First-principles data

RPA@PBEsol//r²SCAN+rVV10 predicts that AlMe2Cl adsorbed on bare α-quartz SiO2(0001), closed by siloxane bridges (non-dissociative adsorption, θ = 0.70 nm⁻²) (remark: not checked against measurements; counts from the monomer, though the vapour can be largely dimers) has an adsorption energy (negative if bound) of -0.40 eV.

r²SCAN+rVV10//rev-vdW-DF2 predicts that Ru(chd)(CO)3 adsorbed on Ru(0001) precovered with 7.5 H per nm² (1.59 nm² cell, chd: 1,3-cyclohexadiene) (remark: the same calculation in rev-vdW-DF2 missed its lab check on clean surfaces) has an adsorption energy (negative if bound) of -4.15 eV and a change in adsorption energy from the clean surface (positive if weaker) of 0.24 eV.

RPBE-D3//r²SCAN+rVV10 predicts that H$_2$O on NH$_2$/H-terminated GaN(10$\bar{1}$0), one NH$_2$ per top Ga and one H per top N (non-dissociative adsorption, θ = 1.01 nm⁻²) (remark: not checked against measurements) has an adsorption energy (negative if bound) of -0.49 eV.

r²SCAN+rVV10//rev-vdW-DF2 gives surface-bound CH$_3$C(CH$_3$)NH on silicon-terminated Mo$_3$Si(110) (remark: the same calculation in rev-vdW-DF2 missed its lab check) an adsorption energy (negative if bound) of -1.44 eV and a formation energy (against CH4(g), NH3(g) and H2(g)) of 2.09 eV.

RPBE-D3//r²SCAN+rVV10 gives PH$_3$ on an initially clean, non-crystalline InGaZnO$_4$ surface (non-dissociative adsorption, θ = 0.86 nm⁻²) (remark: not checked against measurements; one small patch, and a learned potential made the glass) an adsorption energy (negative if bound) of -1.04 eV.

r²SCAN+rVV10 gives CHF$_3$ adsorbate on 4H-SiC(0001) with a complete Si–H termination layer (non-dissociative adsorption, θ = 1.02 nm⁻²) (remark: not checked against measurements) an adsorption energy (negative if bound) of -0.14 eV.

rev-vdW-DF2//r²SCAN+rVV10 gives atomic F adsorbed on hydroxylated α-Al2O3(0001), with 15.3 bridging OH per nm² (surface coverage 0.73 /nm²) (remark: not checked against measurements; at best metastable, as a reacted form is lower in r2SCAN+rVV10) an adsorption energy (negative if bound) of -1.71 eV and an adsorption energy (against half a free F2 molecule) of -0.53 eV.

ωB97M-V//r²SCAN+rVV10 gives the chlorine adatom on unpassivated Ge(100) with dimers buckled in a p(2×2) pattern (surface coverage 0.78 /nm²) (remark: the same calculation in r2SCAN+rVV10 missed its lab check) an adsorption energy (negative if bound) of -3.32 eV and an adsorption energy (against half a free Cl2 molecule) of -2.07 eV.